{"formula": "CaScTl", "sg": "P63/mmc", "xc": "r2SCAN", "heat of formation [eV per atom]": -0.36}
{"formula": "Ge2As2Se5", "sg": "P-3m1", "xc": "HSE06", "electron Fermi-surface complexity factor calculated with the HSE06 hybrid functional": 2.8, "me* (HSE06, lightest direction) [m0]": 0.19, "maximum eigenvalue of the electron effective mass tensor at the HSE06 level [m0]": 0.71, "minimum same-k energy spacing from the lowest conduction band to the next near the conduction band minimum in HSE06 [eV]": 0.28, "assured Fermi surface complexity factor for electrons from HSE06": 2.8, "assured electron density-of-states effective mass (HSE06) [m0]": 0.50}